Simulation summary

r²SCAN+rVV10 run on free-standing (100) slab of tetragonal (P42/nmc) HfO2 with 8 cation layers, 3.6 x 3.6 x 5.2 Å reference cell for hkl, uncovered surfaces (remark: not checked against measurements; the film left that phase as it relaxed, and what it became depends on the search) finished: spacing between cation layers 1 and 2 (counted from the surface, mean of both faces) = 1.160 Å, spacing between cation layers 2 and 3 (counted from the surface, mean of both faces) = 2.468 Å, spacing between cation layers 3 and 4 (counted from the surface, mean of both faces) = 1.303 Å, spacing between cation layers 4 and 5 (counted from the surface, mean of both faces) = 2.367 Å
DD-PBE0 run on interstitial Cl in amorphous Ga2O3, at a site where it rests at charge -1 as a chloride ion, with Cl bonded to Ga at 2.24 Å, Ga at 2.67 Å, Fermi level at the conduction band minimum, against ½Cl2 (remark: a learned potential made the glass; not checked against measurements; one site in one model) finished: formation energy (charge -1) = -1.81 eV
r²SCAN-D4//PBE0-D3(BJ) run on the gas-phase reaction NiCl2(AsH3) → NiCl2 + AsH3 (remark: this method missed its lab check) finished: bond dissociation enthalpy at 298 K = 64.6 kJ/mol
r2SCAN run on C (carbon) (No. 227), 30-degree Shockley partial, Burgers vector 1/6⟨112⟩, line along ⟨110⟩, glide plane (111), core structure: shuffle set, without the glide set's core column, dipole array with cores 12 Å apart (remark: the same calculation in HSE06 missed its lab check) finished: highest filled level above the bulk valence band (with a bulk gap of 4.38 eV) = 0.46 eV, lowest empty level above the bulk valence band (with a bulk gap of 4.38 eV) = 2.23 eV
r²SCAN + T-matrix run on 4H-SiC, Er on C's site, 4H polytype, quasi-cubic (k) C site, charge +2, 1 unpaired electron, Er relaxed off the site (remark: not checked against measurements; the defect's scattering is probably a little low; a weak resonance can come from the cell's size; leaves out scattering by the defect's spin or reorientation) finished: resonant phonon-scattering frequency = 2.2 THz
HSE06 on r²SCAN geometries run on amorphous InGaZnO4 (cooled at 270 K/ps), O atom (bonded to 1 In, 1 Ga and 2 Zn; 3.72 Å from the defect) at interstitial H (charge -1; as a hydroxyl; nearest metals Ga at 2.5 Å, Ga at 2.6 Å, Zn at 2.6 Å, In at 2.7 Å and Ga at 2.8 Å) (remark: such values missed their lab check; a learned potential made the glass; it may ionize in a larger cell; metals trap two of the electrons, and in HSE06 such forms are almost never as stable as charge +1; includes a lasting rearrangement of the glass) finished: quadrupole coupling C_Q of ¹⁷O = -4.01 MHz
r2SCAN run on ZrSi (Cmcm), Zr-Si divacancy (remark: this method missed its lab check on diffusion in compounds) finished: effective formation energy (stoichiometric crystal at 300 °C) = 3.89 eV
transition-state theory on rev-vdW-DF2//r²SCAN+rVV10 run on clean (110) facet of W, reaction Si2Cl6 → Si(SiCl3)Cl2* + Cl* at a full inhibitor layer of aniline (bound by aniline → C6H6N* + ½ H2; 2.0 per nm²), 1.48 nm² supercell, gas pressure 10 Pa (remark: not checked against measurements; from a constrained structure, not a true saddle; other bonds change too; the product can fall back, so it assumes a further step that takes 1 s; with estimated vibrations) finished: log10 of the net rate per site in s⁻¹, ignoring competing reactions (250 °C) = -0.5, log10 of the net rate per site in s⁻¹, ignoring competing reactions (400 °C) = -0.5, log10 of the net rate per site in s⁻¹, ignoring competing reactions (550 °C) = -1.4
r²SCAN+rVV10//rev-vdW-DF2 run on *CH3CH(CH3)C(CH3)CH3 → *CH3C(CH3)C(CH3)CH3 + *H over Ru(10-11) (remark: not checked against measurements) finished: reaction energy (each species adsorbed separately) = -0.74 eV
scalar-relativistic MP2 run on an isolated pair of neutral Mo and Rh atoms, lowest electronic state found, head-on collision, by centre-of-mass energy (remark: not checked against measurements) finished: distance of closest approach (at 100 eV) = 1.117 Å, distance of closest approach (at 1000 eV) = 0.684 Å, distance of closest approach (at 3000 eV) = 0.4845 Å
r²SCAN+rVV10 run on porous OSG (SiCOH) with CH3/Si = 2/3 (Si27C18O45H54 cell), one Kr atom, solute at rest in its lowest-energy site in one amorphous cell, centred 3.13 Å from the nearest atom of the solute-free host, minimum solute–host separation r(Kr–H) = 3.15 Å (remark: the glass is a bond-switching model) finished: Bader charge of Kr = 0.00 e, largest displacement of an atom of the glass = 0.04 Å, strain energy of the glass = 0.00 eV
transition-state theory on optB88-vdW//r²SCAN+rVV10 run on amorphous SiO2 with 4.1 OH per nm², reaction O-H* + HfCl4 → O-HfCl3* + HCl at a full inhibitor layer of 1,3-dimethylimidazol-2-ylidene (bound by IMe + H* → C5H9N2*; 0.7 per nm²), 1.45 nm² cell, gas at 10 Pa (remark: not checked against measurements; one patch of a glass that a learned potential made; the slab has a lower form; with estimated vibrations) finished: Arrhenius activation energy of the reaction from the adsorbed state (250 °C) = 0.78 eV, log10 of the rate constant of the reaction from the adsorbed state in s⁻¹ (250 °C) = 5.6, log10 of the reverse rate constant in s⁻¹ (250 °C) = 9.0, Arrhenius activation energy of desorption of the gaseous product (250 °C) = 0.35 eV, log10 of the rate constant of desorption of the gaseous product in s⁻¹ (250 °C) = 12.2, log10 of the reaction probability per collision (250 °C) = 0.0